Computed values

Compound & Symmetry & Method & Remark & Result \\
\hline
Ba4BiAsO & I4mm & AMSET (on HSE06's bands) & - & μn (photodiode) 61.9 cm² V⁻¹ s⁻¹; μh (photodiode) 60.6 cm² V⁻¹ s⁻¹ \\
chalcopyrite copper aluminum ditelluride(112) surface & - & r2SCAN & may be polar & specific surface energy 0.52 J/m^2 \\
Nb5Sb4(110) surface & I4/m, No. 87 & PBEsol & - & specific surface energy 0.86 J/m^2 \\
HfLaPd6(100) surface & Fm-3m, No. 225 & r2SCAN & - & E_vac − EF 4.08 eV \\
N2WY(012) surface & Pnma, No. 62 & r2SCAN & - & specific surface energy 1.80 J/m^2 \\
O14P2Pb3WZn3 & P321, No. 150 & r2SCANh & - & static relative permittivity 21.2 \\
Cu2Se2SiTe2Zn & C2, No. 5 & HSE06 & - & calculated minimum direct energy gap 1.36 eV; calculated Eg^SOC 1.21 eV \\
BLiSi & P6_3mc, No. 186 & r2SCAN for the defects, against the other code's G0W0 band edges & - & p-type limit of EF − EV(G0W0) -0.64 eV; n-type doping limit below the G0W0 CBM 1.09 eV \\
Mg4TeSe2S & I-42m & r2SCAN & - & total magnetic moment per atom 0.00 μB per atom \\
GePdZr & Pnma, No. 62 & r2SCAN & - & blueshift of the highest-frequency Raman-active mode under 1% linear compression 15.1 1/cm \\
Mg4O5V & I4/m, No. 87 & Boltzmann equation in r2SCAN+U & without scattering by spins & minimum over directions of the lattice thermal conductivity κl at 300 K from Boltzmann transport using r2SCAN with a Hubbard U correction 33.12 W/mK; orientation-averaged phonon thermal conductivity at T = 300 K from r²SCAN+U Boltzmann transport calculations 33.52 W/mK; κl,avg at T = 300 K and grain size d = 20 nm from r²SCAN+U 10.5 W/mK \\
In5Os2Zr4 & Pbam, No. 55 & r2SCAN & - & rigidity modulus 53 GPa; Young's modulus (Y) 136 GPa \\
BaGa4O7 & Pnma & r2SCAN & - & ΔHf -2.27 eV per atom \\
AlFe6Ga2 & C2/m, No. 12 & r2SCAN & - & crystal density 7.40 g/cm3; formation energy ΔEcp relative to the most competing phases 27 meV per atom; cohesive energy Ec 4.27 eV per atom; DOS at EF 0.41 per eV per atom \\
GeOPr(10-17) surface & R-3m, No. 166 & r2SCAN+rVV10 & - & specific surface energy 1.06 J/m^2 \\
K2SnBi & P21/m & r2SCAN & - & total magnetic moment per atom 0.00 μB per atom \\
Mg2N3W(20-1) surface & C2/c, No. 15 & r2SCAN & - & E_vac − EF 2.84 eV \\
Te2Y3 & Pnma, No. 62 & r2SCAN & - & average volume per atom 28.7 A^3/atom \\
Ca5CuPb3(0001) surface & P6_3/mcm, No. 193 & r2SCAN & - & E_vac − EF 2.94 eV \\
CaN2Si2Sr2 & P2_1/m, No. 11 & phonons alone in r2SCAN, at 300 K & - & electronic mean free path ℓ at T = 300 K calculated with r²SCAN 16.0 nm \\
LiYMo2O8 & P-1 & r2SCAN & - & compression modulus 52 GPa \\
CoCu2O5Si & C2/m, No. 12 & r2SCAN+U & - & largest atom-resolved magnetic moment 2.60 μ_B; saturation magnetization 0.00 T; energy of the lowest non-ferromagnetic order relative to the ferromagnetic state -10 meV per magnetic atom \\
Hf2Sb3Sn & P-4m2, No. 115 & r2SCAN+rVV10 & - & total magnetic moment per atom 0.00 μB per atom \\
Na2PdP & Cmcm & PBEsol & - & crystal density 3.81 g/cm3; formation energy ΔEcp relative to the most competing phases 41 meV per atom; DOS at EF 0.65 per eV per atom \\